[r2SCAN] ordered TaMoGe0.5Si3.5 (space group P4mm, tetragonal): ΔHf = -0.36 eV atom⁻¹
[PBE+D3(BJ)] intermetallic Al2Pb (space group I4/mmm, tetragonal): ΔHf = 0.24 eV atom⁻¹
[PBEsol+D3(BJ)-ATM] molybdenum rhenium sulfide (MoReS4) (space group P-6m2, hexagonal): ΔHf = -0.78 eV atom⁻¹
[PBE] ordered Hf0.5Zr0.5Si0.5Ge0.5O4 (space group I-4m2, tetragonal) (remark: doubtful: it includes the strain energy of another functional's geometry): ΔHf = -2.83 eV atom⁻¹